Simulation summary

* the gas-phase dissociative electron attachment e⁻ + HI → I + H⁻: r2SCAN-D4//ωB97X-D3(BJ) (remark: not checked against measurements) thermochemical threshold energy at 0 K 2.30 eV
* the gas-phase dissociative electron attachment e⁻ + HfCp2Br → HfCpBr + Cp⁻: ωB97M-V//ωB97X-D3(BJ) (remark: not checked against measurements; a ground state's spin is unsure; spin-contaminated) thermochemical threshold energy at 0 K 2.78 eV
* gas-phase dissociative ionization e⁻ + TiCpCl → TiCp⁺ + Cl + 2 e⁻: PBE0-D3(BJ)//ωB97X-D3(BJ) (remark: not checked against measurements) thermochemical threshold energy at 0 K 10.94 eV
* the gas-phase dissociative electron attachment e⁻ + NbBr5 → NbBr4 + Br⁻: ωB97M-V//ωB97X-D3(BJ) (remark: not checked against measurements) thermochemical threshold energy at 0 K -1.35 eV
* the gas-phase ion-pair formation e⁻ + Zr(OMe)2 → Zr(OMe)⁺ + OCH3⁻ + e⁻: ωB97M-V//ωB97X-D3(BJ) (remark: not checked against measurements; a ground state's spin is unsure; spin-contaminated) thermochemical threshold energy at 0 K 9.40 eV
* Cl-atom loss on electron ionization of gaseous SnCl₄(NH₃) (products: SnCl₃(NH₃)⁺ + Cl + 2 e⁻): PBE0-D3(BJ)//ωB97X-D3(BJ) (remark: not checked against measurements) thermochemical threshold energy at 0 K 10.37 eV
* gas-phase dissociative ionization e⁻ + Pt(MeCp)Me3 → Pt(MeCp)Me2 + CH3⁺ + 2 e⁻: r2SCAN-D4//ωB97X-D3(BJ) (remark: not checked against measurements) thermochemical threshold energy at 0 K 12.20 eV
* ionizing electron–CF₃OO collision producing CF₃ + O₂⁺ + 2e in the gas phase, parent molecule: trifluoromethylperoxyl radical: PBE0-D3(BJ)//ωB97X-D3(BJ) (remark: not checked against measurements) thermochemical threshold energy at 0 K 13.90 eV
* dissociative electron ionisation of an isolated MnBr₃ molecule giving neutral MnBr₂, Br⁺ and 2 outgoing electrons: CCSD(T)//ωB97X-D3(BJ) (remark: not checked against measurements) thermochemical threshold energy at 0 K 12.64 eV
* formation of the TiFCl₂⁺/F⁻ ion pair in electron collisions with free TiF₂Cl₂ molecules: B2GP-PLYP-D3(BJ)//ωB97X-D3(BJ) (remark: not checked against measurements) thermochemical threshold energy at 0 K 11.19 eV
* gas-phase dissociative ionization e⁻ + Mo(NtBu)(NMe2) → Mo(NMe2)⁺ + NtBu + 2 e⁻: PBE0-D3(BJ)//ωB97X-D3(BJ) (remark: not checked against measurements) thermochemical threshold energy at 0 K 10.65 eV
* gas-phase DEA reaction NbO₂Cl + e⁻ → NbOCl⁻ + O: ωB97M-V//ωB97X-D3(BJ) (remark: not checked against measurements) thermochemical threshold energy at 0 K 4.97 eV
* gas-phase dissociative electron attachment e⁻ + HNEtMe → NHEt⁻ + CH3, parent molecule: ethylmethylamine: PBE0-D3(BJ)//ωB97X-D3(BJ) (remark: not checked against measurements) thermochemical threshold energy at 0 K 2.92 eV
* S-atom loss on electron ionization of gaseous WSCl₄ (products: WCl₄⁺ + S + 2 e⁻): ωB97M-V//ωB97X-D3(BJ) (remark: not checked against measurements) thermochemical threshold energy at 0 K 11.97 eV
* gas-phase dissociative electron attachment e⁻ + InMe2(dmp) → InMe(dmp)⁻ + CH3, dmp: 3-dimethylaminopropyl: B2GP-PLYP-D3(BJ)//ωB97X-D3(BJ) (remark: not checked against measurements) thermochemical threshold energy at 0 K 1.93 eV
* gas-phase dissociative ionization e⁻ + MoCl5(SMe) → MoCl4(SMe) + Cl⁺ + 2 e⁻: B2GP-PLYP-D3(BJ)//ωB97X-D3(BJ) (remark: not checked against measurements) thermochemical threshold energy at 0 K 13.93 eV